Crystal & Symmetry & Theory & Remark & E$_{f}$ [eV/atom] \\
\hline
C$_{13}$H$_{10}$P$_{4}$O$_{5}$ & C2 & PBEsol+D3(BJ) & doubtful: it includes the strain energy of another functional's geometry & -0.25 \\
RuCo2NiRhAl5 & Amm2 & HSE & doubtful & -0.82 \\
SrMgPd$_{2}$Cd & I$\bar{4}$m2 & PET-MAD-S 1.6 (machine-learned potential) & - & -0.58 \\
Ba$_{7}$Y$_{3}$O$_{2}$ & Cmmm & MS-B86bl & doubtful: it includes the strain energy of another functional's geometry & -0.52 \\
Pb3Be4S3Te4 & R3m & r²SCAN & - & -0.45 \\
Ga$_{2}$Al$_{4}$N$_{5}$P & P3m1 & PET-OMat-S (machine-learned potential) & - & -0.89 \\
NaAg3VTe4 & P-43m & SevenNet-l3i5 (machine-learned potential) & - & -0.31 \\
LaCuNiGe2 & I-4m2 & GGA-PBEsol & - & -0.66 \\